At the r2SCAN-D4//PBE0-D3(BJ) level, the gas-phase reaction YCl2(SH) → YCl2 + SH (remark: not checked against measurements) shows a bond dissociation enthalpy at 298 K of 389.0 kJ/mol.
At the ωB97M(2)//PBE0-D3(BJ) level, the gas-phase reaction Hf(NMe2)3(acac) → Hf(NMe2)3 + acac (acac: acetylacetonato) (remark: not checked against measurements) shows a bond dissociation enthalpy at 298 K of 537.6 kJ/mol.
According to PBE0-D3(BJ), the gas-phase reaction GaHF2 → GaHF + F (remark: not checked against measurements) has a bond dissociation enthalpy at 298 K of 515.4 kJ/mol and a ΔS of reaction at T = 298 K and p = 1 bar of 140 J/(mol K).
At the ωB97M-V//PBE0-D3(BJ) level, the gas-phase reaction SiF(OH)3 → SiF(OH)2 + OH (remark: not checked against measurements) shows a bond dissociation enthalpy at 298 K of 577.4 kJ/mol, a Gibbs free energy of reaction at 298 K and 1 bar of 529 kJ/mol, a Gibbs free energy of reaction at 500 K and 1 bar of 495 kJ/mol and a Gibbs free energy of reaction at 700 K and 1 bar of 463 kJ/mol.
At the r2SCAN-D4//PBE0-D3(BJ) level, the gas-phase reaction BCl2(dmae) → BCl2 + dmae (dmae: 2-dimethylaminoethoxo) (remark: not checked against measurements) shows a bond dissociation enthalpy at 298 K of 557.0 kJ/mol.
At the r2SCAN-D4//PBE0-D3(BJ) level, the gas-phase reaction InCl2(NEtMe) → InCl(NEtMe) + Cl (remark: not checked against measurements) shows a bond dissociation enthalpy at 298 K of 352.4 kJ/mol.
At the ωB97M(2)//PBE0-D3(BJ) level, the gas-phase reaction InCpCl2 → InCl2 + Cp (remark: not checked against measurements) shows a bond dissociation enthalpy at 298 K of 225.9 kJ/mol.
According to PBE0-D3(BJ), the gas-phase reaction In(NMe2) → In + NMe2 (remark: not checked against measurements; spin-orbit coupling is treated only roughly) has a bond dissociation enthalpy at 298 K of 230.6 kJ/mol and a ΔS of reaction at T = 298 K and p = 1 bar of 128 J/(mol K).
At the CCSD(T)//PBE0-D3(BJ) level, the gas-phase reaction ScCp2(CF3) → ScCp2 + CF3 (remark: not checked against measurements) shows a bond dissociation enthalpy at 298 K of 341.2 kJ/mol.
At the r2SCAN-D4//PBE0-D3(BJ) level, the gas-phase reaction InMe2(CH2tBu) → InMe2 + CH2tBu (remark: not checked against measurements) shows a bond dissociation enthalpy at 298 K of 226.4 kJ/mol.
At the r2SCAN-D4//PBE0-D3(BJ) level, the gas-phase reaction GeMe3(SiH3) → GeMe3 + SiH3 shows a bond dissociation enthalpy at 298 K of 288.3 kJ/mol.
At the r2SCAN-D4//PBE0-D3(BJ) level, the gas-phase reaction HfCl3(Me-amd) → HfCl3 + Me-amd (Me-amd: N,N'-dimethylacetamidinato) (remark: not checked against measurements) shows a bond dissociation enthalpy at 298 K of 466.0 kJ/mol.
According to PBE0-D3(BJ), the gas-phase reaction Ga(SiH3)3 → Ga(SiH3)2 + SiH3 (remark: not checked against measurements) has a bond dissociation enthalpy at 298 K of 268.1 kJ/mol and a ΔS of reaction at T = 298 K and p = 1 bar of 148 J/(mol K).
At the r2SCAN-D4//PBE0-D3(BJ) level, the gas-phase reaction PCl2(OtBu) → PCl2 + OtBu (remark: not checked against measurements) shows a bond dissociation enthalpy at 298 K of 332.6 kJ/mol.
At the r2SCAN-D4//PBE0-D3(BJ) level, the gas-phase reaction TaCl4(NEt2) → TaCl4 + NEt2 (remark: not checked against measurements) shows a bond dissociation enthalpy at 298 K of 295.4 kJ/mol.
According to ωB97M(2)//PBE0-D3(BJ), the gas-phase reaction Si(OMe)3(hfac) → Si(OMe)3 + hfac (hfac: hexafluoroacetylacetonato) (remark: not checked against measurements) has a bond dissociation enthalpy at 298 K of 467.0 kJ/mol.
According to ωB97M(2)//PBE0-D3(BJ), the gas-phase reaction AlBr3 → AlBr2 + Br (remark: not checked against measurements) has a bond dissociation enthalpy at 298 K of 407.5 kJ/mol.
According to ωB97M-V//PBE0-D3(BJ), the gas-phase reaction InMe3(thf) → InMe3 + THF (thf: tetrahydrofuran) (remark: this method missed its lab check) has a bond dissociation enthalpy at 298 K of 58.0 kJ/mol, a Gibbs free energy of reaction at 298 K and 1 bar of 11 kJ/mol, a Gibbs free energy of reaction at 500 K and 1 bar of -22 kJ/mol and a Gibbs free energy of reaction at 700 K and 1 bar of -54 kJ/mol.
According to CCSD(T)//PBE0-D3(BJ), the gas-phase reaction IrCp(CO)(NMe3) → IrCp(NMe3) + CO (remark: not checked against measurements; a species has a lower, rearranged form) has a bond dissociation enthalpy at 298 K of 276.6 kJ/mol.
At the ωB97M-V//PBE0-D3(BJ) level, the gas-phase reaction SiF3(NEt2) → SiF3 + NEt2 (remark: not checked against measurements) shows a bond dissociation enthalpy at 298 K of 442.8 kJ/mol, a Gibbs free energy of reaction at 298 K and 1 bar of 389 kJ/mol, a Gibbs free energy of reaction at 500 K and 1 bar of 351 kJ/mol and a Gibbs free energy of reaction at 700 K and 1 bar of 314 kJ/mol.
At the ωB97M(2)//PBE0-D3(BJ) level, the gas-phase reaction Ru(thd)2(CO)2 → Ru(thd)2(CO) + CO (thd: 2,2,6,6-tetramethyl-3,5-heptanedionato) (remark: this method missed its lab check) shows a bond dissociation enthalpy at 298 K of 179.8 kJ/mol.
At the r2SCAN-D4//PBE0-D3(BJ) level, the gas-phase reaction BeBr2 → BeBr + Br (remark: not checked against measurements) shows a bond dissociation enthalpy at 298 K of 459.3 kJ/mol.
At the ωB97M(2)//PBE0-D3(BJ) level, the gas-phase reaction WOF4(NHMe2) → WOF4 + HNMe2 (remark: this method missed its lab check) shows a bond dissociation enthalpy at 298 K of 125.7 kJ/mol.
At the PBE0-D3(BJ) level, the gas-phase reaction Ga(NMe2)(OH)2 → Ga(OH)2 + NMe2 (remark: not checked against measurements) shows a bond dissociation enthalpy at 298 K of 287.6 kJ/mol and a ΔS of reaction at T = 298 K and p = 1 bar of 177 J/(mol K).